DFT results

ZnInF6(11-20) slab in R-3, 7.9 Å slab
functional: DFT-PBEsol
density of states within about 0.2 eV of the Fermi level: 1.059 states/eV per atom

Ti2Fe3Sb2 in R3m
functional: r²SCAN+rVV10
hole mass (harmonic mean over directions): 0.795 m_e

Rb2PdI2Br4 in I4/mmm, Se substituting for Br, 1 in 16
functional: hybrid DFT (HSE06)
calculated widest gap near the Fermi level: 0.361 eV
calculated gap between filled and empty levels: 0.000 eV

KLuO2(11-20) slab in R-3m, 5.0 Å slab
functional: DFT-PBEsol
ionization potential: 3.40 eV

BZrN2Cl in I-4m2
functional: WC
calculated widest gap near the Fermi level: 2.541 eV
calculated gap between filled and empty levels: 2.541 eV

ordered Ba0.5Ca0.5(100) slab in P4/nmm, 9.3 Å slab
functional: DFT-PBEsol
surface energy: 0.44 J/m²

Li2WF6 in P-31m
functional: DFT (r2SCAN)
lattice constant a: 4.874 Å
lattice constant c: 4.590 Å

VPt12Zn3 in P4/mmm
functional: DFT-PBEsol
density of states within about 0.4 eV of the Fermi level: 0.751 states/eV per atom

Rh3Si in I4/mcm, (101) surface, 6.5 Å film
functional: r²SCAN+SOC
work function: 4.91 eV

ScPd, slab model of the (110) surface, ca. 9 Å thick, outermost scandium exchanged for yttrium
functional: mBEEF
density of states within about 0.2 eV of the Fermi level: 0.776 states/eV per atom

Ni3InAl2, slab model of the (110) surface, ~8 Å thick, indexed on the ordered crystal's axes, outermost Al replaced by Ga
functional: DFT-PBEsol
calculated band gap: 0.00 eV

BaPd2P4 in I4/mmm, (100) surface, 13.6 Å film
functional: DFT (r2SCAN)
density of states within about 0.2 eV of the Fermi level: 0.180 states/eV per atom